## diffusion of the pair of substitutional Zn and a vacancy on Al sites along the Σ3 (112)[1-10] symmetric tilt grain boundary in L12 Al3Sc
DFT-PBEsol results
remark: not checked against measurements
defect segregation energy, E_seg, from the Al3Sc bulk to the boundary (negative for attraction): -0.25 eV

## diffusion of the interstitial H along the coincidence interface of Al3Sc(111) with N-terminated wurtzite AlN(000-1), commensurate 4:13 interface supercell, rotated 13.9°, AlN strained 3.2%/3.2%
DFT (r2SCAN) results
remark: this method missed its lab check; an idealized interface
defect segregation energy, E_seg, from the Al3Sc bulk to the boundary (negative for attraction): -1.02 eV